Computed values

Si(100)-(2×1)-H phase with all dimers doubly occupied as H–Si–Si–H, band of the umbrella of CH3 bonded to C (2 modes per cell) at the reacting site after the step Si-H* + Hf(MeCp)2Me(OMe) → Si-Hf(MeCp)2(OMe)* + CH4, 1.2 nm² per periodic cell | PBEsol (remark: not checked against measurements; the product may have lower forms) | infrared intensity (per cell, field normal to the surface): 2.0 km/mol
α-cristobalite SiO2(101) with 4.9 single silanols per nm², band of the Si-O stretch of OH bonded to Mo and Si (mixed with the bend of OH bonded to Si; motion of the slab's own bonds; 2 modes per cell) at the reacting site after the step Mo(CO)6 → Mo(CO)5* + CO, 1.6 nm² cell | PBEsol (remark: not checked against measurements; the product may have lower forms) | infrared intensity (per cell, field normal to the surface): 130 km/mol